Simulation summary

1. bare wurtzite ZnO(10-10), reaction SiCl4 → SiCl3* + Cl* (dissociative adsorption), 1.34 nm² cell: r2SCAN+rVV10 newly formed Si–O bond distance in the final state 1.62 angstrom, newly formed Cl–Zn bond distance in the final state 2.28 angstrom
2. α-quartz SiO2(10-10) with 7.6 vicinal silanols per nm², etch step (*O)2Si(OH)2 + H2O(g) + H2O(g) → (*O)Si(OH)3 + *OH + H2O(g) (H2O breaking the Si-O back bond, with a second H2O as the proton's relay; once the site has reacted with 1 H2O), 1.31 nm² cell: r2SCAN+rVV10 newly formed Si–O bond distance in the product state 1.65 angstrom, newly formed O–H bond distance in the product state 0.96 angstrom